Computed values

- Li₂H₄O₂BrI (space group Pmm2): r²SCAN+D3(BJ) volume 13.8 Å³ per atom